Simulation summary

compound & space group & system & functional & remark & result \\
\hline
CsCl-type CuZr & - & -0.8% uniaxial strain along [110] & DFT (PBEsol) & doubtful & mean transverse strain 0.301 % \\
In2GaAl3N6 & No. 8 & -1.5% biaxial strain in the (001) plane & HSE06@PBE & - & calculated smallest direct gap 2.589 eV \\
Hf3S5Se & No. 156 & - & r2SCAN+D3(BJ)-ATM+SOC & - & hole mass (harmonic mean over directions) 0.311 m_e \\
Sr2HfTiO6 & No. 25 & +1.5% biaxial strain in the (001) plane & r2SCAN meta-GGA & doubtful & hole mass (harmonic mean over directions) 1.421 m_e \\
Mg2CdZn5Se8 & No. 160 & on the lattice of Mg2CdZn5S8 & DFT (PBE) & - & electron effective mass 0.13 electron masses \\
L12 Fe3Ni & No. 221 & - & DFT (PBEsol) & - & volume 11 Å³ per atom \\
Sn6Ge3Si & No. 160 & +1.6% biaxial strain in the (0001) plane & DFT (PBEsol) & - & density of states within about 0.2 eV of the Fermi level 0.156 states/eV per atom \\
MgZnSi2O6 & R3 & - & SevenNet-0 (machine-learned potential) & - & shear modulus (Hill average) 87.61 GPa; Young's modulus (Hill average) 225.9 GPa; elastic constant C11 396.1 GPa; elastic constant C12 147.9 GPa; elastic constant C13 69.88 GPa; elastic constant C33 282.8 GPa \\
Cs3LaBr6 & No. 225 & - & HSE06 hybrid DFT & - & calculated band gap 5.1 eV \\
AlB3N4 & No. 44 & - & HSE03 & - & calculated smallest direct gap 3.985 eV \\
FeRu3Zn2Ge2 & No. 107 & - & DFT (PBE) & - & density of states at the Fermi level 0.836 states/eV per atom; spin polarisation near the Fermi level -58.96 %; largest spin moment on one atom 2.145 μB \\
SnReSe4 & No. 10 & - & DFT (PBE) & - & magnetic moment 0.2 μB per atom \\